Computed values

At the r2SCAN meta-GGA level, ScZrAsTe [P6$_{3}$mc, no. 186] shows a theoretical energy gap of 0.00 eV.
At the DD-r2SCANH level, lithium magnesium oxide (Li$_{4}$Mg$_{3}$O$_{5}$) [R$\bar{3}$m, no. 166] shows a theoretical energy gap of 8.66 eV.
At the r2SCAN meta-GGA level, sodium technetium arsenide (NaTcAs) [P4/nmm, no. 129] shows a theoretical energy gap of 0.00 eV.
At the r2SCAN+rVV10 level, KBO$_{2}$ [R$\bar{3}$c, no. 167] shows a theoretical energy gap of 4.82 eV.
At the DD-RSH-CAM with spin-orbit coupling level, CaLu2O4 [Fd-3m] shows a theoretical energy gap of 7.04 eV.
At the r2SCAN meta-GGA level, titanium niobium boride (Ti$_{5}$Nb$_{2}$B$_{12}$) [Immm, no. 71] shows a theoretical energy gap of 0.00 eV.
At the r2SCAN meta-GGA level, strontium platinum hydride (Sr$_{2}$PtH$_{6}$) [Cmce, no. 64] shows a theoretical energy gap of 1.52 eV.
At the r2SCAN+rVV10 level, potassium strontium iodide (KSrI$_{3}$) [Pnma, no. 62] shows a theoretical energy gap of 4.61 eV.
According to DD-r2SCANH with spin-orbit coupling, YInSe$_{2}$Br$_{2}$ [Pmm2, no. 25] has a theoretical energy gap of 2.16 eV.
At the DD-r2SCANH with spin-orbit coupling level, copper titanium sulfide (Cu$_{4}$TiS$_{4}$) [I$\bar{4}$2m, no. 121] shows a theoretical energy gap of 2.36 eV.
At the r2SCAN+rVV10 level, Cm3O3(BO3) [C2/m] shows a theoretical energy gap of 3.02 eV.
At the GW (G0W0 from HSE06) level, lithium lanthanum phosphide (Li$_{3}$LaP$_{2}$) [P$\bar{3}$m1, no. 164] (start: HSE06) shows a theoretical energy gap of 1.16 eV.
According to r2SCANh, lithium beryllium fluoride (Li$_{2}$BeF$_{4}$) [I$\bar{4}$2m, no. 121] has a theoretical energy gap of 9.77 eV.
At the r2SCAN meta-GGA level, thallium manganese telluride (TlMn$_{2}$Te$_{2}$) [I4/mmm, no. 139] shows a theoretical energy gap of 0.00 eV.
At the r2SCAN+U+rVV10 level, Co(OH)F [Pmn2$_{1}$, no. 31] shows a theoretical energy gap of 3.37 eV.
According to HSE06 hybrid DFT, La$_{2}$HfSeS$_{4}$ [Pmc2$_{1}$, no. 26] has a theoretical energy gap of 0.71 eV.
According to DFT (PBE), potassium copper oxide (KCuO) [I4/mmm, no. 139] has a theoretical energy gap of 1.20 eV.
At the HSE06 hybrid DFT level, radium strontium bromide (RaSr$_{2}$Br$_{6}$) [P$\bar{3}$m1, no. 164] shows a theoretical energy gap of 5.30 eV.
At the r2SCAN+rVV10 level, Mg2ZnSb2 [P3m1] shows a theoretical energy gap of 0.16 eV.
According to r2SCAN+D4, Pt$_{2}$TeI$_{6}$ [P$\bar{1}$, no. 2] has a theoretical energy gap of 0.61 eV.
According to HSE06 hybrid DFT, potassium sodium praseodymium arsenide (K$_{2}$NaPrAs$_{2}$) [P$\bar{4}$m2, no. 115] (remark: 4f levels left out) has a theoretical energy gap of 1.93 eV.
At the r2SCAN meta-GGA level, calcium zinc fluoride (CaZnF$_{4}$) [P2/c, no. 13] shows a theoretical energy gap of 6.03 eV.
According to r2SCAN meta-GGA, CsScSiO$_{4}$ [F$\bar{4}$3m, no. 216] has a theoretical energy gap of 4.86 eV.
At the HSE06 hybrid DFT level, RbAsF$_{6}$ [R$\bar{3}$m, no. 166] shows a theoretical energy gap of 8.08 eV.